Relaxed structures from a DFT study of interstitial Mo in Ga3AlP4 (P-43m)

They can include metastable forms and reference structures, such as a clean host or a free molecule. Learned potentials proposed many of the starting structures, and made any amorphous part.

A periodic cell (Al6Ga18MoP24, charge +4, atomic moments summing to 1.7 μB), relaxed in r2SCAN:
49
Lattice="-5.4595 -5.4595 5.4595 -5.4595 5.4595 5.4595 -5.4595 0 -10.9189" pbc="T T T"
P -6.818 1.366 -6.831
Ga -8.294 -2.546 -5.646
Ga -8.223 2.738 -5.508
Al -5.461 0.046 -5.446
P -9.484 -4.108 -4.104
P -12.278 -1.355 -4.098
P -6.838 -1.374 -4.091
P -9.551 1.368 -4.108
P -12.269 4.09 -4.072
Ga -10.942 -2.72 -2.748
Ga -8.202 0.044 -2.732
Ga -2.675 0.029 -2.727
Ga -10.929 2.704 -2.746
Ga -5.269 -2.542 -2.634
P -9.484 -1.429 -1.448
P -6.82 1.368 -1.382
P -4 -1.274 -1.269
P -12.316 1.343 -1.321
P -9.655 3.998 -1.259
Al -10.825 -0.138 -0.121
Ga -8.189 -2.725 0.006
Al -5.472 0.038 0.026
Ga -8.157 2.715 0.015
P -6.839 -1.361 1.338
P -9.532 -4.102 1.37
P -12.277 -1.356 1.362
P -9.613 1.339 1.362
Mo -12.353 1.379 1.441
P -4.09 1.388 1.361
P -6.831 4.096 1.365
Ga -5.487 -2.744 2.693
Ga -2.71 0.034 2.692
Ga -5.471 2.714 2.712
Ga -10.866 -2.724 2.759
Ga -8.198 -0.053 2.756
Ga -13.772 -0.239 2.874
P -4.188 -1.267 3.995
P -12.253 1.353 4.032
P -6.784 -4.076 4.119
P -9.531 -1.39 4.111
P -6.856 1.379 4.059
P -4.118 4.069 4.076
Al -5.45 5.41 5.437
Ga -8.166 -2.743 5.472
Al -10.875 -0.05 5.467
Al -5.504 0.042 5.457
Ga -8.155 2.706 5.485
P -9.554 1.373 6.824
Ga -8.243 -0.056 8.179

A periodic cell (Al6Ga18MoP24, charge +2, atomic moments summing to 1.6 μB), relaxed in r2SCAN:
49
Lattice="-5.4595 -5.4595 5.4595 -5.4595 5.4595 5.4595 -5.4595 0 -10.9189" pbc="T T T"
P -6.815 1.357 -6.827
Ga -8.328 -2.596 -5.637
Ga -8.216 2.715 -5.493
Al -5.47 0.005 -5.441
P -9.519 -4.082 -4.111
P -6.829 -1.412 -4.088
P -9.558 1.356 -4.098
P -4.086 1.356 -4.095
P -12.259 4.101 -4.082
Ga -10.925 -2.731 -2.739
Ga -8.187 0.001 -2.742
Ga -2.681 0.032 -2.74
Ga -10.921 2.715 -2.737
Ga -5.43 2.716 -2.702
Ga -5.286 -2.599 -2.587
P -9.513 -1.404 -1.418
P -6.832 1.359 -1.371
P -4.005 -1.271 -1.281
P -12.309 1.361 -1.344
P -9.609 4.034 -1.299
Al -10.867 -0.12 -0.081
Ga -8.193 -2.733 -0.006
Al -16.353 -0.021 -0.016
Al -5.475 0.034 0.027
Ga -8.173 2.716 0.014
P -12.27 -1.403 1.35
P -6.845 -1.359 1.344
Mo -12.324 1.386 1.398
P -9.593 1.357 1.371
P -4.09 1.389 1.36
P -6.824 4.095 1.363
Ga -5.485 -2.736 2.691
Ga -8.208 -0.033 2.745
Ga -2.708 0.035 2.69
Ga -5.465 2.723 2.723
Ga -13.72 -0.185 2.828
P -4.174 -1.268 4
P -6.791 -4.081 4.104
P -9.544 -1.384 4.101
P -12.249 1.383 4.072
P -6.854 1.378 4.074
P -4.105 4.075 4.084
Ga -8.177 -2.735 5.456
Al -10.895 -0.027 5.45
Al -5.501 0.033 5.462
Ga -8.159 2.72 5.49
P -6.821 -1.365 6.821
P -9.553 1.367 6.823
Ga -8.218 -0.038 8.186

A periodic cell (Al6Ga18MoP24), relaxed in r2SCAN:
49
Lattice="-5.4595 -5.4595 5.4595 -5.4595 5.4595 5.4595 -5.4595 0 -10.9189" pbc="T T T"
Ga -8.168 0.019 -8.207
P -6.823 1.371 -6.823
Ga -8.287 -2.65 -5.556
Ga -8.193 2.747 -5.461
Al -10.906 5.445 -5.469
Al -5.466 0.01 -5.45
P -9.576 -4.108 -4.102
P -6.817 -1.35 -4.103
P -9.557 1.369 -4.095
P -12.274 4.09 -4.092
Ga -2.703 0.019 -2.753
Ga -10.919 -2.738 -2.743
Ga -8.177 0.001 -2.748
Ga -10.931 2.708 -2.722
Ga -5.366 -2.645 -2.639
P -9.514 -1.401 -1.414
P -12.282 1.338 -1.358
P -6.824 1.372 -1.371
P -4.041 -1.318 -1.326
P -9.588 4.053 -1.322
Al -10.843 -0.069 -0.084
Ga -8.182 -2.742 -0.011
Al -5.473 0.017 0.005
Ga -8.186 2.712 0.015
P -12.26 -1.347 1.341
P -9.564 1.336 1.347
P -9.55 -4.091 1.363
P -6.831 -1.361 1.355
Mo -12.305 1.382 1.384
P -4.093 1.369 1.361
P -6.815 4.086 1.364
Ga -10.914 -2.712 2.729
Ga -5.477 -2.738 2.701
Ga -8.209 -0.011 2.732
Ga -5.462 2.718 2.732
Ga -13.733 -0.091 2.821
P -4.138 -1.316 4.043
P -6.81 -4.094 4.092
P -9.546 -1.376 4.1
P -12.263 1.357 4.116
P -6.839 1.363 4.094
P -4.103 4.082 4.087
Ga -8.183 -2.737 5.454
Al -10.905 -0.016 5.452
Al -5.477 0.017 5.472
Ga -8.174 2.716 5.483
P -6.827 -1.368 6.819
P -9.553 1.358 6.827
Ga -8.198 -0.018 8.198

A periodic cell (Al6Ga18MoP24, charge +6), relaxed in r2SCAN:
49
Lattice="-5.4595 -5.4595 5.4595 -5.4595 5.4595 5.4595 -5.4595 0 -10.9189" pbc="T T T"
P -6.8 1.308 -6.86
Ga -8.189 -2.488 -5.461
Ga -8.186 2.517 -5.464
Al -5.45 0.015 -5.427
P -9.521 -4.133 -4.119
P -6.781 -1.352 -4.056
P -9.573 1.308 -4.062
Ga -10.772 2.894 -2.888
Ga -8.137 0.013 -2.718
Ga -2.749 -0.026 -2.726
Ga -11.053 -2.571 -2.585
Ga -5.263 2.566 -2.562
P -9.47 -1.395 -1.385
P -4.103 -1.354 -1.373
P -6.831 1.377 -1.357
P -6.772 -4.057 -1.338
P -14.98 -1.346 -1.332
P -12.314 1.336 -1.34
P -9.574 4.066 -1.309
Ga -8.143 -2.732 0.042
Mo -13.644 0.013 -0.005
Al -10.688 -0.002 0.012
Al -5.458 -0.016 -0.003
Al -0.228 -0.004 -0.017
Ga -8.163 2.71 0.02
P -9.525 -4.094 1.34
P -12.32 -1.342 1.336
P -6.809 -1.355 1.368
P -1.445 -1.398 1.384
P -9.514 1.392 1.411
P -4.082 1.374 1.351
P -6.839 4.124 1.355
Ga -5.644 2.57 2.556
Ga -5.484 -2.729 2.711
Ga -8.159 -0.024 2.722
Ga -2.777 0.012 2.715
Ga -10.889 2.733 2.742
Ga -13.624 0.001 2.966
P -6.858 -4.067 4.045
P -4.136 -1.351 4.053
P -9.532 -1.336 4.1
P -6.843 1.37 4.115
Ga -8.21 -2.75 5.433
Al -5.465 0.016 5.424
Ga -8.229 2.726 5.411
Al -10.916 -0.027 5.456
P -6.803 -1.393 6.764
P -9.6 1.401 6.792
Ga -8.209 -0.001 7.951

A periodic cell (Al6Ga18MoP24, charge +1, atomic moments summing to 0.8 μB), relaxed in r2SCAN:
49
Lattice="-5.4595 -5.4595 5.4595 -5.4595 5.4595 5.4595 -5.4595 0 -10.9189" pbc="T T T"
P -6.814 1.372 -6.833
Ga -8.271 -2.585 -5.565
Ga -8.205 2.73 -5.476
Al -10.894 5.432 -5.458
Al -5.463 0.03 -5.449
P -9.525 -4.111 -4.094
P -6.83 -1.322 -4.095
P -9.567 1.369 -4.095
P -12.278 4.09 -4.086
Ga -10.912 -2.73 -2.755
Ga -5.348 -2.591 -2.662
Ga -8.193 0.026 -2.734
Ga -2.693 0.027 -2.743
Ga -10.944 2.709 -2.723
P -9.51 -1.403 -1.418
P -6.827 1.373 -1.365
P -4.036 -1.302 -1.317
P -12.301 1.34 -1.341
P -9.614 4.034 -1.298
Al -10.855 -0.109 -0.075
Ga -8.167 -2.735 -0.021
Al -5.472 0.024 0.015
Ga -8.18 2.717 0.024
P -9.536 -4.088 1.358
P -12.274 -1.373 1.353
P -6.825 -1.368 1.351
P -9.574 1.335 1.355
Mo -12.314 1.378 1.393
P -4.092 1.378 1.361
P -6.82 4.093 1.366
Ga -10.899 -2.727 2.739
Ga -5.473 -2.743 2.702
Ga -8.206 -0.034 2.732
Ga -2.711 0.027 2.705
Ga -5.465 2.719 2.727
Ga -13.738 -0.171 2.83
P -4.15 -1.299 4.033
P -6.792 -4.093 4.107
P -9.542 -1.386 4.101
P -12.265 1.35 4.066
P -6.852 1.369 4.078
P -4.106 4.075 4.086
Al -10.907 -0.028 5.443
Ga -8.177 -2.74 5.457
Al -5.491 0.027 5.463
Ga -8.176 2.716 5.48
P -6.822 -1.366 6.816
P -9.556 1.356 6.821
Ga -8.207 -0.035 8.192

A periodic cell (Al6Ga18MoP24, charge +3, atomic moments summing to 2.4 μB), relaxed in r2SCAN:
49
Lattice="-5.4595 -5.4595 5.4595 -5.4595 5.4595 5.4595 -5.4595 0 -10.9189" pbc="T T T"
P -6.806 -1.362 -9.529
P -6.822 1.368 -6.819
Ga -8.342 -2.585 -5.63
Ga -8.218 2.744 -5.494
Al -5.464 0.027 -5.447
P -9.521 -4.108 -4.103
P -12.277 -1.363 -4.098
P -6.822 -1.4 -4.097
P -9.548 1.366 -4.1
Ga -10.94 -2.735 -2.741
Ga -8.185 0.02 -2.743
Ga -2.682 0.033 -2.739
Ga -10.927 2.706 -2.74
Ga -5.276 -2.587 -2.589
P -9.483 -1.434 -1.447
P -6.822 1.37 -1.386
P -3.999 -1.272 -1.277
P -12.313 1.345 -1.33
P -9.637 4.007 -1.276
Al -10.803 -0.125 -0.136
Ga -8.187 -2.738 0.003
Al -5.47 0.039 0.021
Ga -8.163 2.712 0.011
P -6.84 -1.358 1.336
P -9.546 -4.097 1.365
P -12.276 -1.331 1.358
P -9.593 1.34 1.368
Mo -12.313 1.382 1.397
P -4.09 1.387 1.361
P -6.829 4.093 1.361
Ga -5.488 -2.74 2.689
Ga -2.715 0.037 2.698
Ga -5.469 2.715 2.717
Ga -10.879 -2.717 2.75
Ga -8.197 -0.046 2.758
Ga -13.784 -0.173 2.875
P -4.184 -1.269 3.999
P -6.793 -4.08 4.105
P -9.534 -1.388 4.109
P -12.255 1.355 4.063
P -6.854 1.378 4.071
P -4.118 4.071 4.079
Al -5.452 5.423 5.432
Ga -8.174 -2.742 5.462
Al -10.876 -0.04 5.463
Al -5.5 0.039 5.463
Ga -8.156 2.715 5.492
P -9.55 1.369 6.826
Ga -8.236 -0.053 8.183

A periodic cell (Al6Ga18MoP24, charge +5, atomic moments summing to 0.8 μB), relaxed in r2SCAN:
49
Lattice="-5.4595 -5.4595 5.4595 -5.4595 5.4595 5.4595 -5.4595 0 -10.9189" pbc="T T T"
P -6.801 1.316 -6.853
Ga -8.185 -2.511 -5.47
Ga -8.185 2.541 -5.457
Al -5.445 0.011 -5.435
P -9.544 -4.112 -4.106
P -6.781 -1.354 -4.066
P -9.574 1.314 -4.068
Ga -10.799 2.867 -2.864
Ga -8.139 0.011 -2.724
Ga -2.748 -0.024 -2.727
Ga -11.022 -2.593 -2.602
Ga -5.294 2.6 -2.595
P -9.474 -1.382 -1.378
P -4.101 -1.361 -1.373
P -12.284 1.357 -1.359
P -6.825 1.373 -1.36
P -6.777 -4.066 -1.344
P -15.004 -1.356 -1.344
P -9.566 4.068 -1.321
Ga -8.149 -2.735 0.032
Mo -13.648 0.013 -0.007
Al -10.725 0.008 0.002
Al -5.459 -0.02 -0.005
Al -0.199 0.006 -0.003
Ga -8.162 2.71 0.016
P -9.528 -4.096 1.343
P -12.292 -1.357 1.349
P -4.082 1.364 1.348
P -6.815 -1.36 1.368
P -1.441 -1.389 1.381
P -9.513 1.384 1.4
P -6.834 4.117 1.36
Ga -5.607 2.592 2.583
Ga -5.487 -2.732 2.715
Ga -8.163 -0.02 2.722
Ga -2.774 0.009 2.723
Ga -10.888 2.726 2.736
Ga -13.622 -0.001 2.931
P -6.859 -4.076 4.054
P -4.14 -1.351 4.062
P -9.534 -1.338 4.1
P -6.841 1.371 4.112
Ga -8.21 -2.748 5.436
Al -5.474 0.012 5.433
Ga -8.225 2.724 5.422
Al -10.919 -0.024 5.457
P -6.811 -1.392 6.78
P -9.599 1.393 6.796
Ga -8.204 0.013 7.984

A periodic cell (Al12Ga36MoP48, charge +2, atomic moments summing to 1.6 μB), relaxed in r2SCAN:
97
Lattice="5.4595 10.9189 5.4595 5.4595 5.4595 -10.9189 -5.4595 10.9189 -5.4595" pbc="T T T"
Ga 2.624 16.183 -13.532
P 4.087 12.291 -12.287
P 1.285 14.932 -12.199
Al 5.435 10.947 -10.897
Ga 2.744 13.613 -10.873
Al -0.024 16.397 -10.882
Ga 2.714 19.131 -10.919
Al 5.438 21.867 -10.883
P 4.101 9.546 -9.561
P 4.096 15.018 -9.556
P 1.372 17.749 -9.557
P 6.811 17.737 -9.558
P 4.093 20.468 -9.552
P 1.352 12.267 -9.539
P 6.826 12.278 -9.546
P -1.377 15.003 -9.546
P 6.829 23.214 -9.542
Ga 5.468 8.209 -8.174
Ga 2.756 10.927 -8.198
Ga 8.173 10.91 -8.166
Ga 0.018 13.667 -8.181
Ga 5.462 13.65 -8.181
Ga 2.741 16.391 -8.191
Ga 8.185 16.372 -8.186
Ga 0.003 19.107 -8.18
Ga 5.458 19.102 -8.184
Ga 2.717 21.828 -8.19
Ga 8.184 21.831 -8.182
Ga 5.415 24.534 -8.201
P 1.42 9.509 -6.874
P 4.108 6.815 -6.835
P 6.811 9.566 -6.81
P -1.363 12.281 -6.803
P 4.089 12.288 -6.813
P 1.37 15.025 -6.831
P 6.825 15.012 -6.827
P 4.095 17.744 -6.818
P 9.559 17.735 -6.812
P 1.36 20.469 -6.822
P 6.822 20.47 -6.824
P 4.081 23.183 -6.818
Ga -2.855 13.776 -5.64
Ga 2.76 8.176 -5.457
Al 0.075 10.812 -5.536
Al -5.443 10.905 -5.462
Ga 8.186 13.65 -5.463
Ga 2.724 13.669 -5.474
Al 0.001 16.35 -5.459
Al 5.457 16.367 -5.466
Ga 2.72 19.102 -5.461
Ga 8.185 19.102 -5.461
Al 5.454 21.826 -5.459
Al 5.451 10.931 -5.439
P 1.359 6.839 -4.112
P -1.357 9.543 -4.1
P 4.09 9.555 -4.087
P -4.051 12.299 -4.091
Mo -1.405 12.304 -4.053
P 1.337 12.285 -4.091
P 6.827 12.288 -4.094
P -1.38 14.961 -4.076
P 4.091 15.007 -4.093
P 9.557 15.02 -4.096
P 1.348 17.734 -4.099
P 6.822 17.732 -4.106
P 4.088 20.47 -4.092
Ga 2.749 5.499 -2.762
Ga 2.766 16.418 -2.754
Ga 5.458 19.093 -2.754
Ga 0.027 8.182 -2.703
Ga 2.727 10.897 -2.707
Ga 5.463 13.644 -2.729
Ga 8.185 16.376 -2.732
Ga -0.015 19.097 -2.739
Ga 2.712 21.813 -2.73
Ga 0.177 13.778 -2.593
P 1.279 4.177 -1.457
P 4.099 6.813 -1.353
P 1.373 9.543 -1.35
P -1.368 12.303 -1.404
P 4.095 12.28 -1.368
P 6.825 15.013 -1.367
P -1.367 17.738 -1.366
P 4.111 17.756 -1.358
P 1.353 20.463 -1.374
P 1.457 15.102 -1.278
Ga 2.74 8.175 0.016
Al 0.003 10.905 -0.013
Al 5.457 10.906 0
Ga 2.76 13.616 0.035
Ga 8.183 13.642 -0.005
Al 5.464 16.37 -0.004
Ga 2.706 19.101 -0.024
P 4.089 9.555 1.367
P 6.826 12.277 1.363
P 4.094 15.02 1.367
Ga 5.425 13.612 2.699

A periodic cell (Al12Ga36MoP48), relaxed in r2SCAN:
97
Lattice="5.4595 10.9189 5.4595 5.4595 5.4595 -10.9189 -5.4595 10.9189 -5.4595" pbc="T T T"
P 1.348 17.748 -15.011
Ga 2.724 10.925 -13.644
Ga 2.636 16.292 -13.55
P 4.093 17.755 -12.267
P 4.091 23.205 -12.284
P 1.325 14.959 -12.239
Al -0.002 10.914 -10.914
Al 5.449 10.931 -10.908
Ga 2.745 13.626 -10.893
Al -0.009 16.384 -10.901
Ga 2.719 19.116 -10.932
Al 5.445 21.853 -10.903
P 4.1 9.547 -9.559
P 6.824 12.284 -9.552
P 4.097 15.019 -9.55
P 6.818 17.739 -9.555
P 1.363 17.752 -9.557
P 4.085 20.476 -9.555
P 1.359 12.279 -9.548
P -1.365 15.007 -9.549
Ga 5.471 8.191 -8.181
Ga -2.724 10.917 -8.169
Ga 2.748 10.923 -8.201
Ga 8.183 10.91 -8.182
Ga 0.003 13.645 -8.166
Ga 5.46 13.648 -8.187
Ga 2.728 16.384 -8.191
Ga 5.457 19.109 -8.193
Ga 2.722 21.839 -8.19
Ga 5.435 24.546 -8.199
P 1.416 9.506 -6.874
P 4.102 6.815 -6.826
P 6.812 9.568 -6.819
P -1.338 12.262 -6.802
P 4.093 12.291 -6.819
P 1.365 15.024 -6.83
P 6.823 15.013 -6.826
P 4.097 17.744 -6.827
P 1.364 20.475 -6.826
P 6.821 20.476 -6.827
P 4.086 23.195 -6.817
Al 0.003 5.46 -5.462
Ga -2.725 8.216 -5.459
Ga 2.748 8.174 -5.455
Al 0.084 10.839 -5.54
Al -5.446 10.917 -5.454
Al 5.451 10.922 -5.454
Ga 2.706 13.646 -5.465
Ga 8.185 13.646 -5.459
Ga -2.821 13.742 -5.549
Al -0.001 16.361 -5.458
Al 5.456 16.369 -5.467
Ga 2.729 19.107 -5.463
Ga 8.19 19.106 -5.466
P 1.356 6.837 -4.099
P -1.342 9.583 -4.119
P 4.091 9.557 -4.089
Mo -1.387 12.307 -4.075
P 1.341 12.267 -4.121
P 6.815 12.289 -4.094
P -1.369 15.032 -4.093
P 4.086 15.011 -4.104
P 9.552 15.015 -4.1
P 1.358 17.746 -4.104
P 6.824 17.733 -4.111
P 4.089 20.473 -4.094
Ga 2.744 5.485 -2.749
Ga -0.001 8.216 -2.733
Ga 5.459 8.189 -2.726
Ga 2.708 10.919 -2.735
Ga 5.451 13.651 -2.73
Ga 2.752 16.405 -2.745
Ga 8.189 16.376 -2.731
Ga 0.002 19.107 -2.727
Ga 5.46 19.093 -2.749
Ga 0.088 13.746 -2.638
P 1.321 4.138 -1.423
P -1.36 6.832 -1.369
P 4.099 6.826 -1.356
P 1.363 9.56 -1.36
P 4.094 12.277 -1.367
P 6.822 15.014 -1.367
P 4.101 17.754 -1.359
P 1.36 20.477 -1.366
P 1.419 15.061 -1.322
Ga 2.726 8.189 0.001
Al -0.007 10.92 -0.012
Al 5.459 10.911 0.001
Ga 2.748 13.631 0.02
Ga 8.184 13.648 0.004
P 4.094 9.55 1.364
P 6.825 12.277 1.366
P 4.091 15.024 1.365
P 1.367 17.754 1.36
Ga 2.728 10.912 2.728
Ga 5.438 13.631 2.71
P 4.095 12.274 4.096

A periodic cell (Al12Ga36MoP48, charge +1, atomic moments summing to 0.8 μB), relaxed in r2SCAN:
97
Lattice="5.4595 10.9189 5.4595 5.4595 5.4595 -10.9189 -5.4595 10.9189 -5.4595" pbc="T T T"
Ga 2.59 16.205 -13.498
P 4.092 23.211 -12.278
P 1.272 14.908 -12.191
Al 5.437 10.94 -10.899
Ga 2.743 13.602 -10.871
Al -0.028 16.388 -10.881
Ga 2.722 19.117 -10.936
Al 5.44 21.858 -10.895
P 4.099 9.542 -9.557
P 6.817 12.294 -9.551
P 4.092 15.018 -9.556
P 1.368 17.749 -9.561
P 6.808 17.733 -9.561
P 4.088 20.467 -9.557
P 1.352 12.262 -9.534
P -1.383 15.004 -9.54
Ga 5.482 8.194 -8.184
Ga 2.746 10.913 -8.19
Ga 8.167 10.937 -8.167
Ga 0.009 13.66 -8.174
Ga 5.452 13.653 -8.183
Ga 2.734 16.388 -8.194
Ga 8.182 16.373 -8.185
Ga 5.457 19.103 -8.189
Ga 2.715 21.824 -8.192
Ga 8.186 21.833 -8.185
Ga 5.412 24.521 -8.203
P 1.407 9.492 -6.863
P 4.11 6.813 -6.834
P 6.816 9.568 -6.819
P -1.349 12.26 -6.819
P 4.086 12.287 -6.817
P 1.364 15.029 -6.83
P 6.82 15.011 -6.825
P 4.094 17.742 -6.825
P 9.559 17.729 -6.811
P 1.359 20.466 -6.825
P 6.822 20.471 -6.826
P 4.076 23.177 -6.817
Ga -2.786 13.786 -5.587
Ga -2.738 8.207 -5.464
Ga 2.758 8.166 -5.454
Al 0.086 10.848 -5.542
Ga 2.72 13.666 -5.471
Ga 8.185 13.653 -5.456
Al 0.005 16.38 -5.467
Al 5.454 16.369 -5.466
Ga 2.728 19.106 -5.462
Ga 8.187 19.101 -5.462
Al 5.456 21.824 -5.456
Al -5.433 10.912 -5.448
Al 5.451 10.927 -5.45
P 1.35 6.839 -4.102
P -1.377 9.602 -4.086
P 4.092 9.556 -4.092
P -4.044 12.265 -4.067
Mo -1.406 12.309 -4.059
P 1.361 12.265 -4.116
P 6.821 12.286 -4.095
P 4.089 15.012 -4.093
P 9.558 15.018 -4.096
P -1.381 15.055 -4.089
P 1.359 17.747 -4.099
P 6.824 17.729 -4.108
P 4.089 20.469 -4.092
Ga 5.454 19.084 -2.753
Ga 2.733 5.489 -2.745
Ga 0.004 8.211 -2.722
Ga 5.461 8.19 -2.732
Ga 2.727 10.907 -2.721
Ga 5.46 13.646 -2.73
Ga 0.121 13.78 -2.675
Ga 2.75 16.407 -2.742
Ga 8.188 16.375 -2.73
Ga -0.01 19.104 -2.736
Ga 2.72 21.821 -2.727
P 1.295 4.144 -1.425
P -1.366 6.832 -1.373
P 4.095 6.828 -1.364
P 1.368 9.555 -1.361
P -1.397 12.265 -1.406
P 4.098 12.278 -1.366
P 6.823 15.014 -1.366
P 4.099 17.754 -1.351
P 1.357 20.47 -1.371
P 1.42 15.064 -1.304
Ga 2.733 8.186 0.006
Al -0.012 10.911 -0.022
Al 5.458 10.905 -0.001
Ga 2.749 13.616 0.026
Ga 8.182 13.642 -0.002
Al 5.461 16.372 0
P 4.088 9.556 1.367
P 6.823 12.275 1.362
P 4.092 15.015 1.365
P 1.371 17.75 1.367
Ga 5.431 13.613 2.707

A periodic cell (Al12Ga36MoP48, charge +3, atomic moments summing to 2.4 μB), relaxed in r2SCAN:
97
Lattice="5.4595 10.9189 5.4595 5.4595 5.4595 -10.9189 -5.4595 10.9189 -5.4595" pbc="T T T"
Ga 2.571 16.198 -13.485
P 4.076 12.291 -12.289
P 4.09 23.188 -12.28
P 1.262 14.899 -12.181
Al 5.425 10.941 -10.9
Ga 2.738 13.598 -10.858
Al 5.467 16.344 -10.904
Al -0.038 16.375 -10.865
Ga 2.697 19.124 -10.899
Al 5.435 21.862 -10.875
P 4.098 9.528 -9.566
P 1.343 12.25 -9.526
P 6.819 12.265 -9.547
P -1.393 14.984 -9.53
P 4.086 15.003 -9.543
P 1.358 17.734 -9.549
P 6.808 17.729 -9.549
P 4.091 20.458 -9.549
P 6.83 23.213 -9.536
Ga 5.45 8.201 -8.157
Ga 2.766 10.917 -8.206
Ga 5.46 13.639 -8.174
Ga 0.015 13.656 -8.171
Ga 2.737 16.384 -8.183
Ga 8.177 16.356 -8.18
Ga -0.003 19.102 -8.173
Ga 5.448 19.09 -8.178
Ga 2.707 21.816 -8.187
Ga 8.174 21.821 -8.175
Ga 5.397 24.515 -8.201
Ga 8.154 10.911 -8.147
P 1.448 9.452 -6.907
P 4.104 6.789 -6.828
P 6.804 9.55 -6.804
P -1.365 12.254 -6.768
P 4.081 12.276 -6.808
P 1.364 15.014 -6.825
P 6.817 14.998 -6.82
P 4.088 17.734 -6.809
P 9.546 17.727 -6.811
P 1.353 20.46 -6.817
P 6.811 20.46 -6.822
P 4.07 23.169 -6.813
Al 0.134 10.766 -5.591
Ga -2.882 13.785 -5.622
Ga 8.175 13.636 -5.458
Ga 2.72 13.66 -5.473
Al 0.009 16.358 -5.467
Al 5.446 16.351 -5.463
Ga 2.715 19.098 -5.457
Ga 8.171 19.09 -5.462
Al 5.448 21.817 -5.457
Ga 2.767 8.147 -5.442
Al 5.445 10.924 -5.434
P 1.344 6.833 -4.104
P 4.083 9.546 -4.085
P -1.365 9.594 -4.094
P -4.065 12.273 -4.083
Mo -1.394 12.287 -4.059
P 1.309 12.256 -4.094
P 6.818 12.276 -4.088
P -1.382 14.963 -4.079
P 4.078 14.994 -4.083
P 9.546 15.007 -4.092
P 1.347 17.728 -4.094
P 6.816 17.714 -4.109
P 4.085 20.465 -4.085
Ga 2.74 5.493 -2.753
Ga 5.441 19.061 -2.767
Ga 0.021 8.185 -2.696
Ga 2.726 10.878 -2.691
Ga 5.458 13.636 -2.724
Ga 2.759 16.411 -2.747
Ga 8.174 16.362 -2.73
Ga -0.024 19.085 -2.74
Ga 2.694 21.796 -2.728
Ga 0.164 13.787 -2.574
P 1.264 4.166 -1.46
P -1.376 12.275 -1.391
P 4.09 12.272 -1.364
P 6.816 15.004 -1.361
P 1.339 20.453 -1.369
P 4.092 6.805 -1.35
P 1.366 9.534 -1.338
P 1.457 15.093 -1.265
P 4.103 17.749 -1.346
Ga 2.738 8.164 0.024
Al 5.45 10.892 0.005
Ga 2.759 13.601 0.045
Ga 8.174 13.631 -0.004
Al 5.456 16.358 0.003
Ga 2.699 19.102 -0.022
Al -0.012 21.804 -0.011
P 4.082 9.544 1.372
P 6.82 12.268 1.368
P 4.085 15.013 1.374
Ga 5.412 13.597 2.698

A periodic cell (Al6Ga18MoP24, charge +3, net moment 3 μB), relaxed in HSE06 with forces of up to 0.11 eV/Å left:
49
Lattice="-5.4595 -5.4595 5.4595 -5.4595 5.4595 5.4595 -5.4595 0 -10.9189" pbc="T T T"
P -6.819 1.367 -6.808
Ga -8.357 -2.575 -5.645
Ga -8.211 2.747 -5.484
Al -10.897 5.43 -5.478
Al -5.477 0.018 -5.432
P -9.493 -4.107 -4.099
P -12.274 -1.36 -4.087
P -6.829 -1.427 -4.093
P -9.549 1.368 -4.099
P -4.096 1.364 -4.095
P -12.257 4.101 -4.073
Ga -8.18 0.017 -2.752
Ga -10.937 -2.749 -2.747
Ga -2.675 0.042 -2.744
Ga -10.938 2.695 -2.737
Ga -5.262 -2.571 -2.576
P -9.462 -1.459 -1.463
P -6.824 1.37 -1.39
P -3.982 -1.253 -1.259
P -12.312 1.339 -1.305
P -9.655 3.991 -1.259
Al -10.782 -0.143 -0.153
Ga -8.174 -2.755 0.003
Al -5.479 0.043 0.025
Ga -8.168 2.7 0.017
P -6.845 -1.358 1.339
P -6.832 4.096 1.349
P -12.272 -1.305 1.351
P -9.617 1.339 1.367
Mo -12.305 1.381 1.387
P -4.093 1.388 1.359
Ga -10.89 -2.711 2.744
Ga -5.498 -2.748 2.688
Ga -2.709 0.044 2.694
Ga -5.471 2.724 2.714
Ga -8.204 -0.041 2.753
Ga -13.794 -0.188 2.886
P -4.201 -1.253 3.984
P -12.255 1.357 4.033
P -6.793 -4.085 4.12
P -9.543 -1.383 4.107
P -6.848 1.373 4.065
P -4.111 4.075 4.084
Ga -8.173 -2.732 5.467
Al -10.889 -0.03 5.452
Al -5.505 0.042 5.469
Ga -8.145 2.709 5.494
P -9.556 1.366 6.819
Ga -8.232 -0.042 8.184

A periodic cell (Al6Ga18MoP24, charge +2, net moment 2 μB), relaxed in HSE06:
49
Lattice="-5.4595 -5.4595 5.4595 -5.4595 5.4595 5.4595 -5.4595 0 -10.9189" pbc="T T T"
P -6.812 1.361 -6.818
Ga -8.341 -2.59 -5.649
Ga -8.212 2.723 -5.486
Al -5.487 -0.002 -5.427
P -9.494 -4.078 -4.102
P -12.281 -1.362 -4.088
P -6.833 -1.443 -4.086
P -9.554 1.358 -4.096
P -4.092 1.354 -4.101
P -12.252 4.106 -4.087
Ga -8.175 -0.002 -2.752
Ga -10.921 -2.737 -2.744
Ga -2.673 0.04 -2.747
Ga -10.933 2.704 -2.736
Ga -5.273 -2.588 -2.577
P -9.493 -1.419 -1.431
P -6.829 1.363 -1.376
P -3.989 -1.254 -1.267
P -12.308 1.356 -1.325
P -9.634 4.018 -1.282
Al -10.848 -0.13 -0.093
Ga -8.182 -2.743 -0.006
Al -16.338 -0.011 -0.006
Al -5.484 0.034 0.03
Ga -8.177 2.707 0.017
P -12.268 -1.383 1.349
P -6.823 4.098 1.348
P -6.85 -1.357 1.351
Mo -12.315 1.374 1.39
P -9.609 1.36 1.369
P -4.095 1.386 1.358
Ga -10.891 -2.737 2.749
Ga -5.492 -2.744 2.689
Ga -8.218 -0.026 2.743
Ga -2.703 0.041 2.689
Ga -5.468 2.729 2.718
Ga -13.737 -0.201 2.838
P -4.19 -1.254 3.988
P -12.258 1.383 4.042
P -6.789 -4.087 4.117
P -9.551 -1.38 4.105
P -6.847 1.37 4.069
P -4.104 4.078 4.087
Al -10.905 -0.013 5.438
Ga -8.176 -2.73 5.462
Al -5.505 0.036 5.471
Ga -8.149 2.714 5.491
P -9.555 1.362 6.816
Ga -8.217 -0.03 8.191
